| Crystal | Symmetry | Case | Method | Remark | Result |
|---|---|---|---|---|---|
| diamond cubic Si | - | S-vacancy complex (SSi–VSi), overall spin moment 1 μB when the defect charge is +1, 0 μB when it is 0 | HISS | the spin is unsure; other motions may carry the capture; such barriers missed their lab check, and real ones can be far lower | Marcus capture barrier (electron capture at charge +1) 0.02 eV |
| monoclinic HfO2 | P21/c | C at an interstitial site (C_i), net spin moment: 1 μB for charge +3, 0 μB for charge +2, metastable defect configuration for charge +3 | DFT (r2SCAN) | one charge is never the lowest (negative U); from an extrapolated curve; such barriers missed their lab check, and real ones can be far lower | Marcus capture barrier (electron capture at charge +3) 2.03 eV |